DFT results

1. ZrTiSe4 (P2/m), +1.2% biaxial strain in the (100) plane: PBE+D3(BJ) density of electronic states g(E) within roughly 0.2 eV on either side of the Fermi level 0.197 states/eV per atom, strain energy per atom 2.334 meV/atom, mean in-plane stress σ∥ (positive = tensile) 1.482 GPa
2. PtCuAl2 (P2/m, No. 10), (001)-plane biaxial strain: +3%, cell clamped out of plane: EAM (force field) (remark: doubtful: it relaxed to a cell whose proportions differ from the given one's by over 8%) strain energy per atom 25.01 meV/atom, mean in-plane stress σ∥ (positive = tensile) 8.379 GPa
3. SnCl4 (P2/c): optB88-vdW (remark: doubtful: it includes the strain energy of another functional's geometry) formation energy -1.0 eV per atom
4. HfTi4Nb2N7 (R3m, No. 160): DFT-PBE formation energy -1.5 eV per atom